First-principles data

Crystal, Space group, Case, Theory, Largest span of ¹¹B's shielding [ppm]
MgB7 (magnesium heptaboride), "Imma, no. 74", element: B, an NMR calculation (GIPAW in r2SCAN-L), 33.9